Computed values

1. AsI2LaMg (space group P3m1): G0W0 from r2SCAN (with r2SCAN's spin-orbit coupling added) smallest direct bandgap in single-shot GW (G₀W₀) with spin–orbit effects 3.05 eV, theoretical difference between the direct and fundamental band gaps (G0W0+SOC) 0.26 eV
2. CoSiTh (space group I4_1md): DFT-r2SCAN cell volume per atom 19.3 Å³ per atom
3. Sc2Sn7 (space group Pmmn): DFT-r2SCAN cell volume per atom 25.2 Å³ per atom
4. beryllium carbonate (BeCO3) (space group Cc): r2SCAN+rVV10 E_form -2.01 eV atom⁻¹ [experiment: BeCO3 (phase not stated): formation enthalpy -2.123 eV/atom]
5. Cu2GeTe4Zn (space group Pmm2), temperature: 600, doping: 20: a constant relaxation time in r2SCAN with spin-orbit coupling constant-relaxation-time thermoelectric power for 10²⁰ electrons/cm³ at 600 K -28 μV/K, constant-relaxation-time thermoelectric power for 10²⁰ holes/cm³ at 600 K -13 μV/K
6. rock-salt SnSe (space group Fm-3m): DFT-r2SCAN magnetization M 0.00 μ_B/atom
7. Ga2InNi3 (space group P6/mmm): DFT-PBEsol ρ(300 K) 8.8 uOhm cm
8. BGa3O6 (space group P6_3/m): G0W0 from r2SCAN (with r2SCAN's spin-orbit coupling added) smallest direct bandgap in single-shot GW (G₀W₀) with spin–orbit effects 6.23 eV, theoretical difference between the direct and fundamental band gaps (G0W0+SOC) 0.25 eV